Simulation summary

Q: What does r²SCAN give for CuSc3Si2 (Pnma, no. 62)?
A: The interband ε2 (0.5 eV) is 47, the interband ε2 (0.75 eV) is 27, the interband ε2 (1 eV) is 27, the interband ε2 (1.25 eV) is 30, the interband ε2 (1.5 eV) is 25 and the interband ε2 (2 eV) is 18.

Q: What does r²SCAN give for NiAuZn (I4mm)?
A: The interband ε2 (0.5 eV) is 71, the interband ε2 (0.75 eV) is 40, the interband ε2 (1 eV) is 28, the interband ε2 (1.25 eV) is 21, the interband ε2 (1.5 eV) is 15 and the interband ε2 (2 eV) is 12.

Q: What does r²SCAN give for AlPd2Sc (P63/mmc, no. 194)?
A: The interband ε2 (0.5 eV) is 92, the interband ε2 (0.75 eV) is 33, the interband ε2 (1 eV) is 19, the interband ε2 (1.25 eV) is 17, the interband ε2 (1.5 eV) is 11 and the interband ε2 (2 eV) is 6.7.

Q: What does r²SCAN give for Ni3Sc5 (P63/mcm, no. 193)?
A: The interband ε2 (3 eV) is 15 and the interband ε2 (5 eV) is 5.9.

Task: estimate the r²SCAN result for IrNb2V (Ama2, no. 40).
Answer: interband ε2 (3 eV) 18 and interband ε2 (5 eV) 14

Q: What does r²SCAN give for Y3Pd4P4 (Immm)?
A: The interband ε2 (0.5 eV) is 31, the interband ε2 (0.75 eV) is 24, the interband ε2 (1 eV) is 18, the interband ε2 (1.25 eV) is 13, the interband ε2 (1.5 eV) is 12 and the interband ε2 (2 eV) is 13.

Task: estimate the r²SCAN result for MnRh4Sc3 (P4/mmm, no. 123).
Answer: interband ε2 (3 eV) 8.8 and interband ε2 (5 eV) 13

Q: What does r²SCAN give for Ca2Pd4P3 (I-4m2)?
A: The interband ε2 (3 eV) is 9.9 and the interband ε2 (5 eV) is 5.0.

Q: What does r²SCAN give for CoTa2 (I4/mcm, no. 140)?
A: The interband ε2 (0.5 eV) is 89, the interband ε2 (0.75 eV) is 63, the interband ε2 (1 eV) is 45, the interband ε2 (1.25 eV) is 43, the interband ε2 (1.5 eV) is 41 and the interband ε2 (2 eV) is 27.

Q: What does r²SCAN give for GdMnB4 (Pbam)?
A: The interband ε2 (3 eV) is 13 and the interband ε2 (5 eV) is 9.9.

Q: What does r²SCAN give for La3CoZn (C2/m)?
A: The interband ε2 (3 eV) is 12 and the interband ε2 (5 eV) is 5.6.

Task: estimate the r²SCAN result for Hg (mercury) (Cmmm, no. 65).
Answer: interband ε2 (0.5 eV) 0.00, interband ε2 (0.75 eV) 0.00, interband ε2 (1 eV) 0.00, interband ε2 (1.25 eV) 0.00, interband ε2 (1.5 eV) 0.11 and interband ε2 (2 eV) 15

Q: What does r²SCAN give for Au3PdY2 (Pmm2, no. 25)?
A: The interband ε2 (3 eV) is 9.7 and the interband ε2 (5 eV) is 7.1.

Task: estimate the r²SCAN result for Ca2Pd3Sn2 (R3m, no. 160).
Answer: interband ε2 (0.5 eV) 82, interband ε2 (0.75 eV) 37, interband ε2 (1 eV) 23, interband ε2 (1.25 eV) 13, interband ε2 (1.5 eV) 7.9 and interband ε2 (2 eV) 8.9

Task: estimate the r²SCAN result for Y4C2TeSe (P-6m2).
Answer: interband ε2 (0.5 eV) 0.40, interband ε2 (0.75 eV) 2.6, interband ε2 (1 eV) 5.5, interband ε2 (1.25 eV) 6.0, interband ε2 (1.5 eV) 6.2 and interband ε2 (2 eV) 6.7

Q: What does r²SCAN give for CeGeHIr (P-6m2, no. 187)?
A: The interband ε2 (0.5 eV) is 33, the interband ε2 (0.75 eV) is 24, the interband ε2 (1 eV) is 31, the interband ε2 (1.25 eV) is 31, the interband ε2 (1.5 eV) is 35 and the interband ε2 (2 eV) is 16.

Task: estimate the r²SCAN result for B2ErFe2 (I4/mmm, no. 139).
Answer: interband ε2 (3 eV) 14 and interband ε2 (5 eV) 7.6

Q: What does r²SCAN give for B6Hf2Nb (P6/mmm, no. 191)?
A: The interband ε2 (3 eV) is 14 and the interband ε2 (5 eV) is 10.

Task: estimate the r²SCAN result for AuPdTiZn (F-43m, no. 216).
Answer: interband ε2 (0.5 eV) 87, interband ε2 (0.75 eV) 44, interband ε2 (1 eV) 21, interband ε2 (1.25 eV) 16, interband ε2 (1.5 eV) 17 and interband ε2 (2 eV) 13

Q: What does r²SCAN+rVV10 give for CaSbY (I4/mmm, no. 139)?
A: The interband ε2 (3 eV) is 13 and the interband ε2 (5 eV) is 9.1.

Q: What does r²SCAN give for CuRuScZr (P4mm, no. 99)?
A: The interband ε2 (3 eV) is 11 and the interband ε2 (5 eV) is 11.

Task: estimate the r²SCAN result for Sc6Ge2SbSe3 (C2/m).
Answer: interband ε2 (0.5 eV) 1.2, interband ε2 (0.75 eV) 4.0, interband ε2 (1 eV) 9.2, interband ε2 (1.25 eV) 12, interband ε2 (1.5 eV) 14 and interband ε2 (2 eV) 14

Q: What does r²SCAN give for Hf2ZrO (Pnna)?
A: The interband ε2 (3 eV) is 14 and the interband ε2 (5 eV) is 8.1.

Task: estimate the r²SCAN result for Ga3Ir5 (Cmmm, no. 65).
Answer: interband ε2 (3 eV) 18 and interband ε2 (5 eV) 8.4

Q: What does r²SCAN+U give for CoRh2IrO8 (P2/m)?
A: The interband ε2 (0.5 eV) is 33, the interband ε2 (0.75 eV) is 24, the interband ε2 (1 eV) is 19, the interband ε2 (1.25 eV) is 7.7, the interband ε2 (1.5 eV) is 6.5 and the interband ε2 (2 eV) is 4.4.

Task: estimate the r²SCAN result for CoHfZr2 (Pnma, no. 62).
Answer: interband ε2 (3 eV) 16 and interband ε2 (5 eV) 7.9

Task: estimate the r²SCAN result for As3Rh4ScSr2 (P-4m2, no. 115).
Answer: interband ε2 (3 eV) 14 and interband ε2 (5 eV) 6.7

Q: What does r²SCAN give for BrCeCu6O8 (Fm-3m, no. 225)?
A: The interband ε2 (3 eV) is 4.7 and the interband ε2 (5 eV) is 2.6.

Q: What does r²SCAN give for η-Cu2In?
A: The interband ε2 (3 eV) is 11 and the interband ε2 (5 eV) is 6.1.

Task: estimate the r²SCAN result for Au6PdSn (P-6m2, no. 187).
Answer: interband ε2 (0.5 eV) 61, interband ε2 (0.75 eV) 73, interband ε2 (1 eV) 55, interband ε2 (1.25 eV) 40, interband ε2 (1.5 eV) 28 and interband ε2 (2 eV) 18

Task: estimate the r²SCAN result for Cu2MnS4Zn (I-42m, no. 121).
Answer: interband ε2 (0.5 eV) 57, interband ε2 (0.75 eV) 14, interband ε2 (1 eV) 4.7, interband ε2 (1.25 eV) 2.2, interband ε2 (1.5 eV) 1.1 and interband ε2 (2 eV) 0.53

Task: estimate the r²SCAN result for Pd7Si2Y (I4/mmm, no. 139).
Answer: interband ε2 (3 eV) 14 and interband ε2 (5 eV) 7.9